Q: What does rev-vdW-DF2 give for an ordered monolayer of the carboxylic acid C12H24O2 (R-COOH → RCOO* + H*, R = undecyl, H* on a surface anion) on clean monoclinic HfO₂(001) (2.53 molecules/nm², 2 per cell) (remark: not checked against measurements; includes a rearrangement of the surface)?
A: The energy of reaction per attached molecule starting from the unfunctionalised substrate and the gas (negative if downhill) is -3.34 eV and the reaction energy per unit area relative to the uncoated surface and gas-phase molecules (negative = favorable) is -8.4 eV/nm².

Q: What does rev-vdW-DF2 give for an ordered monolayer of the phosphonic acid C12H24F3O3P (R-PO(OH)2 → RPO3H* + ½ H2, R = 12,12,12-trifluorododecyl) on pristine Cu(111) (4.55 molecules/nm², 1 per cell) (remark: not checked against measurements)?
A: The energy of reaction per attached molecule starting from the unfunctionalised substrate and the gas (negative if downhill) is -2.27 eV, the reaction energy per unit area relative to the uncoated surface and gas-phase molecules (negative = favorable) is -10.3 eV/nm² and the WF of the uncoated surface is 5.08 eV.